{"formula": "amorphous ternary oxide containing indium and zinc in a mole ratio of 1 to 2", "case": "Zn atom (bonded to 3 O; to 4 O without the defect; 2.49 Å from the defect) at an O vacancy holding one H (charge +1; as H on metal; the missing O was bonded to 5 Zn; nearest metals Zn at 1.9 Å, Zn at 2.0 Å, Zn at 2.1 Å, Zn at 2.4 Å and Zn at 2.5 Å)", "xc": "HSE06 on r2SCAN geometries", "remark": "such values missed their lab check; a learned potential made the glass", "electric quadrupole interaction constant C_Q(⁶⁷Zn) [MHz]": 54.6}
{"formula": "amorphous phase of In-Ga-Zn-O with 2:1:1 cation stoichiometry", "case": "Zn atom (bonded to 4 O at 1.92 to 2.10 Å), pristine structure from quench run 8", "xc": "DFT-r2SCAN", "remark": "such values missed their lab check; a learned potential made the glass", "electric quadrupole interaction constant C_Q(⁶⁷Zn) [MHz]": 26.7, "quadrupole asymmetry parameter η": 0.36}
{"formula": "amorphous phase of In-Ga-Zn-O with 1:2:1 cation stoichiometry", "case": "Zn atom (bonded to 4 O at 1.87 to 2.06 Å), pristine structure from quench run 7", "xc": "HSE06 on r2SCAN geometries", "remark": "such values missed their lab check; a learned potential made the glass", "electric quadrupole interaction constant C_Q(⁶⁷Zn) [MHz]": -21.0}
{"formula": "amorphous ternary oxide containing gallium and zinc in a mole ratio of 1 to 2", "case": "Zn atom (bonded to 4 O at 1.84 to 2.32 Å), pristine structure from quench run 3", "xc": "HSE06 on r2SCAN geometries", "remark": "such values missed their lab check; a learned potential made the glass; the sign means little, as η is near 1", "electric quadrupole interaction constant C_Q(⁶⁷Zn) [MHz]": -39.0}
{"formula": "amorphous phase of In-Ga-Zn-O with 5:1:6 cation stoichiometry", "case": "Zn atom (bonded to 4 O; 3.17 Å from the defect) at an O vacancy (charge +2; the missing O was bonded to 2 In and 2 Zn; nearest metals Zn at 2.1 Å, In at 2.2 Å, In at 2.3 Å, Zn at 2.4 Å and Zn at 3.2 Å)", "xc": "LAK on r2SCAN geometries", "remark": "such values missed their lab check; a learned potential made the glass; the sign means little, as η is near 1", "electric quadrupole interaction constant C_Q(⁶⁷Zn) [MHz]": -27.5}
{"formula": "amorphous phase of In-Ga-Zn-O with 1:3:2 cation stoichiometry", "case": "Zn atom (neighbours O at 1.90, 1.95, 1.96 and 2.05 Å; nearest metal Ga at 2.79 Å; 2.31 Å from the defect) at an O vacancy (charge +2; the missing O was bonded to 1 In, 2 Ga and 1 Zn; nearest metals In at 2.1 Å, Zn at 2.3 Å, Ga at 2.4 Å, Ga at 2.4 Å and In at 2.8 Å)", "xc": "HSE06 on r2SCAN geometries", "remark": "such values missed their lab check; a learned potential made the glass", "electric quadrupole interaction constant C_Q(⁶⁷Zn) [MHz]": 28.4, "quadrupole asymmetry parameter η": 0.50}
{"formula": "amorphous In-Ga-Zn oxide (In:Ga:Zn = 2:1:2)", "case": "Zn atom (bonded to 3 O; to 4 O without the defect; 2.65 Å from the defect) at an O vacancy holding two H (charge 0; as two H on metals; the missing O was bonded to 2 In and 1 Zn; nearest metals Zn at 2.0 Å, In at 2.1 Å, Zn at 2.9 Å, In at 3.1 Å and Zn at 3.4 Å)", "xc": "LAK on r2SCAN geometries", "remark": "such values missed their lab check; a learned potential made the glass; includes a lasting rearrangement of the glass", "electric quadrupole interaction constant C_Q(⁶⁷Zn) [MHz]": 46.8}
{"formula": "amorphous ternary oxide containing indium and zinc in a mole ratio of 1 to 5", "case": "Zn atom (bonded to 4 O; 3.72 Å from the defect) at an O vacancy (charge 0; the missing O was bonded to 1 In and 3 Zn; nearest metals Zn at 1.3 Å, Zn at 1.5 Å, Zn at 2.1 Å, In at 2.6 Å and In at 3.4 Å)", "xc": "LAK on r2SCAN geometries", "remark": "such values missed their lab check; a learned potential made the glass; includes a lasting rearrangement of the glass", "electric quadrupole interaction constant C_Q(⁶⁷Zn) [MHz]": 20.4}
{"formula": "amorphous phase of In-Ga-Zn-O with 2:1:3 cation stoichiometry", "case": "Zn atom (bonded to 4 O; 3.81 Å from the defect) at two interstitial H from a split H2 (charge 0; as one H on metal and a hydroxyl; the metals nearest to either H are Zn at 1.7 Å, Zn at 1.8 Å, Zn at 2.2 Å, In at 2.6 Å and In at 2.8 Å)", "xc": "LAK on r2SCAN geometries", "remark": "such values missed their lab check; a learned potential made the glass", "electric quadrupole interaction constant C_Q(⁶⁷Zn) [MHz]": 23.7}
{"formula": "amorphous ternary oxide containing gallium and zinc in a mole ratio of 1 to 1", "case": "Zn atom (bonded to 5 O; 2.57 Å from the defect) at an O vacancy holding two H (charge +2; as one H on metal and a hydroxyl; the missing O was bonded to 2 Ga and 1 Zn; nearest metals Ga at 1.5 Å, Zn at 2.4 Å, Ga at 2.5 Å, Zn at 3.1 Å and Zn at 3.3 Å)", "xc": "HSE06 on r2SCAN geometries", "remark": "such values missed their lab check; a learned potential made the glass", "electric quadrupole interaction constant C_Q(⁶⁷Zn) [MHz]": 18.1}
{"formula": "amorphous ternary oxide containing indium and zinc in a mole ratio of 1 to 1", "case": "Zn atom (bonded to 4 O; 2.35 Å from the defect) at an O vacancy (charge +2; the missing O was bonded to 2 In and 2 Zn; nearest metals In at 2.1 Å, In at 2.2 Å, Zn at 2.4 Å, Zn at 2.7 Å and Zn at 3.3 Å)", "xc": "LAK on r2SCAN geometries", "remark": "such values missed their lab check; a learned potential made the glass", "electric quadrupole interaction constant C_Q(⁶⁷Zn) [MHz]": -20.7}
{"formula": "amorphous phase of In-Ga-Zn-O with 1:3:6 cation stoichiometry", "case": "Zn atom (bonded to 4 O; 3.72 Å from the defect) at interstitial H (charge -1; as a hydroxyl; nearest metals Zn at 2.3 Å, Zn at 2.5 Å, Ga at 2.6 Å, Ga at 2.6 Å and Zn at 2.7 Å)", "xc": "LAK on r2SCAN geometries", "remark": "such values missed their lab check; a learned potential made the glass; it may ionize in a larger cell; metals trap two of the electrons, and in HSE06 such forms are almost never as stable as charge +1", "electric quadrupole interaction constant C_Q(⁶⁷Zn) [MHz]": 18.6}
{"formula": "amorphous In-Zn oxide (In:Zn = 1:3)", "case": "Zn atom (bonded to 4 O; 2.51 Å from the defect) at an O vacancy holding one H (charge +1; as H on metal; the missing O was bonded to 1 In and 3 Zn; nearest metals Zn at 1.8 Å, In at 2.1 Å, Zn at 2.5 Å, Zn at 2.6 Å and Zn at 2.9 Å)", "xc": "LAK on r2SCAN geometries", "remark": "such values missed their lab check; a learned potential made the glass; the sign means little, as η is near 1", "electric quadrupole interaction constant C_Q(⁶⁷Zn) [MHz]": 26.9}
{"formula": "amorphous In-Zn oxide (In:Zn = 2:1)", "case": "Zn atom (bonded to 4 O; 3.42 Å from the defect) at interstitial H (charge -1; as a hydroxyl; nearest metals Zn at 2.3 Å, In at 2.5 Å, In at 2.7 Å, In at 2.8 Å and In at 2.9 Å)", "xc": "HSE06 on r2SCAN geometries", "remark": "such values missed their lab check; a learned potential made the glass; it may ionize in a larger cell; metals trap two of the electrons, and in HSE06 such forms are almost never as stable as charge +1", "electric quadrupole interaction constant C_Q(⁶⁷Zn) [MHz]": 25.2}
{"formula": "amorphous ternary oxide containing gallium and zinc in a mole ratio of 1 to 5", "case": "Zn atom (bonded to 3 O; to 4 O without the defect; 2.47 Å from the defect) at an O vacancy (charge 0; the missing O was bonded to 4 Zn; nearest metals Zn at 1.5 Å, Zn at 1.8 Å, Zn at 1.9 Å, Zn at 2.5 Å and Zn at 3.3 Å)", "xc": "DFT-r2SCAN", "remark": "such values missed their lab check; a learned potential made the glass", "electric quadrupole interaction constant C_Q(⁶⁷Zn) [MHz]": 43.5, "quadrupole asymmetry parameter η": 0.52}
{"formula": "amorphous phase of In-Ga-Zn-O with 3:2:1 cation stoichiometry", "case": "Zn atom (bonded to 5 O; to 4 O without the defect; 2.33 Å from the defect) at an O vacancy holding one H (charge +1; as H on metal; the missing O was bonded to 1 In, 1 Ga and 1 Zn; nearest metals Ga at 1.8 Å, In at 2.1 Å, Zn at 2.3 Å, Ga at 3.1 Å and In at 3.7 Å)", "xc": "LAK on r2SCAN geometries", "remark": "such values missed their lab check; a learned potential made the glass", "electric quadrupole interaction constant C_Q(⁶⁷Zn) [MHz]": 19.7}